crystal, space group, system, theory, remark, result
Ta2Pd9Te, P4/mmm, "neutral O interstitial, 24-atom cell", HSE, -, N(E) within ~0.4 eV of EF 0.281 states/eV per atom
Cd1 In7 Se8, "P-6m2, No. 187", near configuration, r2SCAN+D3(BJ), doubtful, pair interaction energy (negative = attractive) -0.559 eV
disilver dichromate, "P-1, No. 2", -, DD-r2SCANH+SOC, doubtful: a label or description may not fit the structure that was computed, calculated largest energy gap near the Fermi level 2.651 eV; calculated electronic gap between occupied and empty levels 2.651 eV
Al5 Co6 Ti1, "Cmmm, No. 65", "neutral Al antisite on the Co site (next to 7 Al and 1 Ti), periodic cell with 36 atoms", r2SCAN+rVV10, -, spin polarization P close to the Fermi level 36.24 %; total spin moment per cell 6.999 μB; maximum site-projected spin moment 0.672 μB
Ag1 S6 Ti3, "R-3, No. 148", "(11-20) slab, 11.7 Å thick film", r²SCAN, -, average nearest-neighbour interatomic distance 2.383 angstrom; film thickness (nucleus to nucleus) 11.22 angstrom; separation of the closest pair of atoms 2.280 angstrom
Bi3 O4 S8 Sb5, "Imm2, No. 44", -, r2SCAN+D4, -, strong optical absorption onset E_onset at 10 μm⁻¹ 1.001 eV; reflectance at 589 nm 47.38 %; refractive index at 589 nm 3.494; optical extinction coefficient at a wavelength of 589 nm 2.522; refractive index at 193 nm 1.279; optical extinction coefficient at a wavelength of 193 nm 2.237
Ag4SbSe4, C2/m, -, LDA, doubtful: it includes the strain energy of another functional's geometry, heat of formation 0.0 eV atom⁻¹
Bi1 Co2 O6, "P-31m, No. 162", "neutral Bi antisite on the Co site, vs. pure elements, 27 atoms/cell", GGA-PBEsol, doubtful, formation energy 1.6 eV
Mo3 Nb5, "P4/mmm, No. 123", "neutral C at an interstitial site, periodic cell with 32 atoms", r²SCAN, -, N(E) within ~0.4 eV of EF 0.779 states/eV per atom
As2 La4 O4 P2 Pd3 Pt1, "Fmm2, No. 42", -, PBEsol+DMFT, -, calculated electronic band gap 0.0 eV
NbW, Cmmm, "(010) surface, 9.1 Å film", SevenNet-0 (machine-learned potential), -, surface energy per unit area 2.8 J m⁻²
Au1 Pd5, "C2/m, No. 12", "(010) slab, 4.1 Å thick film", HSE, -, calculated electronic band gap 0.0 eV
Co1 Ge1 Nb1, "P63mc, No. 186", -, MACE-MPA-0 (machine-learned potential), -, heat of formation -0.4 eV atom⁻¹
CaMg3Zn, P21/m, "(010) surface, 8.5 Å film", r²SCAN, -, calculated electronic band gap 0.0 eV
elemental rhodium, -, "(0001)-oriented film, approximately 13 Å thick, with Ni on the outermost Rh sites", HSE, -, calculated electronic band gap 0.0 eV
At2 Bi3 Li1 O4, "C2, No. 5", "Cl-for-O substitution, on 1 of 12 sublattice sites", r2SCAN+D3(BJ)-ATM, doubtful, substitutional energy 2.5 eV
Ir2 Mo1 Ta1, "P4/mmm, No. 123", "Pt-for-Ir substitution, on 1 of 16 sublattice sites", HSE, -, substitutional energy -0.3 eV
magnesium orthogermanate, "Pbam, No. 55", -, HSE, -, unit cell dimension a 5.061 angstrom; unit cell dimension b 9.232 angstrom; lattice constant c 2.898 angstrom
F1 H3 Mg8 N4, "R-3m, No. 166", -, optB88-vdW, doubtful: it includes the strain energy of another functional's geometry, mixing energy relative to Mg2NF and Mg2NH in the Fd-3m structure 3.341 meV per atom
Ba2 Mg1 P2, "Ibam, No. 72", "neutral Mg self-interstitial, vs. pure elements, 30 atoms/cell", LDA, doubtful: it includes the strain energy of another functional's geometry, formation energy 1.0 eV
Ca3 In1 N3, "Cmcm, No. 63", "(001) slab, 12.5 Å thick film", vdW-DF-C09, -, calculated minimum direct band gap 0.364 eV
MnCo4, I4/m, -, GGA-PBEsol, doubtful, cell volume per atom 10 Å³ per atom
CsRbMn2Br6, P-6m2, -, GGA-PBEsol, not the ground state, cell volume per atom 31 Å³ per atom
F6 Hg1 Li1 Rb1, "P312, No. 149", "(11-20) slab, 8.1 Å thick film", PET-MAD-S 1.6 (machine-learned potential), -, surface energy per unit area 0.4 J m⁻²
Al1 Zn1, "P4/mmm, No. 123", "(110) slab, 7.9 Å thick film", rev-vdW-DF2, doubtful, N(E) within ~0.2 eV of EF 0.325 states/eV per atom
In2AlPAs2, P-3m1, -, r2SCAN+SOC, -, N(E) within ~0.2 eV of EF 0.460 states/eV per atom
caesium silver bismuth bromide double perovskite, -, "Sb-for-Bi substitution, on 1 of 4 sublattice sites", r²SCAN, -, substitutional energy 0.6 eV
F6 Mn2 Sr1, "P-31m, No. 162", -, r²SCAN, -, calculated largest energy gap near the Fermi level 2.743 eV; calculated electronic gap between occupied and empty levels 2.743 eV
SnGe6, P-1, "neutral Sn vacancy, 28-atom cell, Ge-rich", HSE, doubtful: it includes the strain energy of another functional's geometry, formation energy 2.8 eV
SrCa2CuF8, P-1, "neutral H interstitial, 36-atom cell", MS0, -, total spin moment per cell 2 μB; maximum site-projected spin moment 0.651 μB
As3 P1 Si2 Zn2, "C2, No. 5", -, r²SCAN, -, unit cell dimension a 12.11 angstrom; unit cell dimension b 5.557 angstrom; lattice constant c 5.537 angstrom
Co1 Mg2 Ru1 Sb2, "C2/c, No. 15", "Al-for-Co substitution, on 1 of 4 sublattice sites", GGA-PBEsol, -, N(E) within ~0.4 eV of EF 0.544 states/eV per atom; spin polarization P close to the Fermi level -1.48 %; total spin moment per cell 0.745 μB; maximum site-projected spin moment 0.474 μB